Task: estimate the DFT (LDA) result for a neutral vacancy on the tin sublattice (VSn) in TiSn3S8 [R-3m] (24-atom cell, from the pure elements) (remark: doubtful: it includes the strain energy of another functional's geometry).
Answer: ΔEf 1.92 eV

Q: What does SevenNet-l3i5 (machine-learned potential) give for a neutral vacancy on the indium sublattice (VIn) in ordered In0.5Al0.5N [R-3m] (28-atom cell, from the pure elements)?
A: The ΔEf is 2.35 eV.

Q: What does r²SCAN+D3(BJ) give for a neutral vacancy on the indium sublattice (VIn) (next to 1 In and 3 Se) in ordered InSe0.5S0.5 [Pmn21] (32-atom cell, from the pure elements) (remark: doubtful: it includes the strain energy of another functional's geometry)?
A: The ΔEf is 3.18 eV.

Task: estimate the DFT (PBE) result for neutral magnesium on the lithium site (MgLi) (site 1 of 5) in ordered Li2MgSi0.5Sn0.5 [Cmm2] (32-atom cell, from the pure elements) (remark: doubtful: it includes the strain energy of another functional's geometry).
Answer: ΔEf 0.92 eV

Task: estimate the DFT (PBEsol) result for neutral palladium on the copper site (PdCu) in Pd3Cu [I4/mmm] (32-atom cell, Pd-rich).
Answer: ΔEf 0.07 eV

Task: estimate the DFT (PBEsol) result for neutral vanadium on the silicon site (next to 2 Nb, 5 Si and 3 V) in Nb2VSi6 [C222] (36-atom cell, from the pure elements).
Answer: ΔEf 1.62 eV

Q: What does MACE-MPA-0 (machine-learned potential) give for a neutral hydrogen interstitial (H(i)) in lithium bromide (LiBr) [I4/mmm] (under +2% of biaxial strain in the (001) plane, 32-atom cell, Br-rich)?
A: The ΔEf is 2.31 eV.

Q: What does PET-OMat-S (machine-learned potential) give for neutral germanium on the tellurium site (GeTe) (site 6 of 7) in GeBiSb3Te7 [P3m1] (36-atom cell, from the pure elements) (remark: doubtful: it includes the strain energy of another functional's geometry)?
A: The ΔEf is 1.35 eV.

Q: What does DFT (PBEsol) give for a neutral Ga vacancy (next to 4 N) in Ga3AlN3As [P3m1] (32-atom cell, from the pure elements) (remark: doubtful)?
A: The ΔEf is 1.47 eV.

Q: What does DFT (r2SCAN) give for a neutral vacancy on the nitrogen sublattice (VN) (site 1 of 5) in Ga6N5P [P3m1] (36-atom cell, from the pure elements)?
A: The ΔEf is 4.17 eV.

Task: estimate the PBE+D3(BJ) result for neutral tellurium on the antimony site (TeSb) (site 1 of 4) in Sb2SeTe2 [P1] (30-atom cell, from the pure elements).
Answer: ΔEf 0.95 eV

Task: estimate the PET-MAD-S 1.6 (machine-learned potential) result for a neutral vacancy on the germanium sublattice (VGe) (next to 4 Ge) in Ge2SiC [Cm] (32-atom cell, from the pure elements).
Answer: ΔEf 0.86 eV

Task: estimate the DFT (PBEsol) result for a neutral Se vacancy (next to 1 Cd and 3 Zn) in Cd2ZnSe2Te [Cm] (36-atom cell, from the pure elements).
Answer: ΔEf 2.77 eV

Task: estimate the DFT (PBEsol) result for a neutral Nb vacancy in TiTa2NbC4 [P2/m] (32-atom cell, from the pure elements).
Answer: ΔEf 5.50 eV

Q: What does SevenNet-0 (machine-learned potential) give for a neutral vacancy on the gallium sublattice (VGa) in strontium digallide (SrGa2) [P6/mmm] (24-atom cell, Sr-rich)?
A: The ΔEf is 0.44 eV.

Q: What does DFT (PBEsol) give for a neutral Cs interstitial in alpha-CsCl [Pm-3m] (32-atom cell, Cs-rich)?
A: The ΔEf is 3.81 eV.